First-principles data

crystal, symmetry, method, remark, result, expt.
hexagonal Pd2GdBaP2, "P63/mmc, hexagonal", r2SCAN, the magnetic order is undecided, site magnetic moment (max.) 7.04 μ_B; μ_0M 0.00 T; absolute value of the spin polarization at E_F 0.00 %; energy change from FM to the most stable non-FM ordering -2 meV per magnetic atom, -
HfVO4, C2/m, r2SCAN+U, the magnetic order is undecided, site magnetic moment (max.) 0.74 μ_B; μ_0M 0.15 T; energy change from FM to the most stable non-FM ordering 0.0 meV per magnetic atom, -
Heusler GaNbCo2, -, r2SCAN+rVV10, -, site magnetic moment (max.) 1.17 μ_B; μ_0M 0.45 T; absolute value of the spin polarization at E_F 100 %; energy change from FM to the most stable non-FM ordering 125 meV per magnetic atom, saturation moment per atom 0.347 μB (at 4.2 or 5 K)
tetragonal NbSiO4, "I41/amd, tetragonal", r2SCAN, -, site magnetic moment (max.) 0.54 μ_B; μ_0M 0.00 T; energy change from FM to the most stable non-FM ordering -13 meV per magnetic atom, -
monoclinic IrInO4, "P21/c, monoclinic", r2SCAN, -, site magnetic moment (max.) 0.58 μ_B; μ_0M 0.00 T; absolute value of the spin polarization at E_F 0.00 %; energy change from FM to the most stable non-FM ordering -67 meV per magnetic atom, -
orthorhombic VPtO4, "Cmmm, orthorhombic", r2SCAN, -, site magnetic moment (max.) 0.80 μ_B; μ_0M 0.00 T; energy change from FM to the most stable non-FM ordering -19 meV per magnetic atom, -
orthorhombic MnW3B3, "Cmcm, orthorhombic", r2SCAN, the magnetic order is undecided, site magnetic moment (max.) 1.84 μ_B; μ_0M 0.30 T; absolute value of the spin polarization at E_F 1 %; energy change from FM to the most stable non-FM ordering 1 meV per magnetic atom, -
tetragonal Ga4Co3Mn, "P4/mmm, tetragonal", r2SCAN, -, site magnetic moment (max.) 3.20 μ_B; μ_0M 0.25 T; absolute value of the spin polarization at E_F 17 %; energy change from FM to the most stable non-FM ordering 36 meV per magnetic atom, -